Computed values

* MgO in Fm-3m, Cl on O's site: r²SCAN with HSE06 band edges (remark: further charges may be stable) trap level Et − Ev (+/0) 6.49 eV, trap depth Ec − Et (+/0) 0.05 eV
* CrCuO₂ in R3̄m, (011̄5) surface, top layer a half-occupied layer of Cu, then CrO₂: r²SCAN+U surface energy σ 1.56 J m-2
* 3C-SiC in F4̄3m, diffusion of interstitial Ga, triply positive: r2SCAN migration energy (Em) for three-dimensional transport 2.74 eV
* ScHCl in R3̄m, (0001) surface, top layer Cl, then Sc: r²SCAN+rVV10 outward displacement of the outermost Cl atoms relative to the slab centre 0.00 Å
* MnCrAs in P4/nmm: r2SCAN minimum Mn–As interatomic distance 2.53 Å, minimum Cr–As interatomic distance 2.59 Å
* Y3ScSb2 in Ibam, Sc and Y on each other's sites, charge: 0: r²SCAN+rVV10 defect formation energy E_form of a closely spaced antisite pair -0.11 eV
* HfZr3O8 in I-42m, Cr on Hf's site: r²SCAN with HSE06 band edges (remark: further charges may be stable) unpaired electron count at charge +2 0.00, unpaired electron count at charge +1 1, unpaired electron count at charge 0 2, unpaired electron count at charge -1 3, unpaired electron count at charge -2 4, unpaired electron count at charge -4 2
* As₂SeS₂ in P2₁/c, Va_Se: DD-RSH-CAM (remark: further charges may be stable) trap level Et − Ev (2+/0) 0.88 eV, trap depth Ec − Et (2+/0) 1.07 eV, trap level Et − Ev (0/-) 1.56 eV, trap depth Ec − Et (0/-) 0.39 eV
* NaCl-type MgSe, (3 1 1) surface, top layer a half-occupied layer of Mg, then Se, from the bulk band edges: r2SCAN E_vac − E_VBM 5.14 eV
* m-HfO₂, Cuᵢ-Ca_Hf: r2SCAN metastable trap level Et − Ev (-/2-) 4.46 eV, metastable trap level Et − Ev (2-/3-) 4.23 eV
* Mg₂PN₃ in Cmc2₁, S_N, site 8b at 0.14 0.2 0.55: r²SCAN with HSE06 band edges trap level Et − Ev (+/-) 3.38 eV, trap depth Ec − Et (+/-) 1.68 eV
* AgInTeSe in I4̄2d, random mixed crystal: r²SCAN+rVV10 average volume per atom 30.4 A^3/atom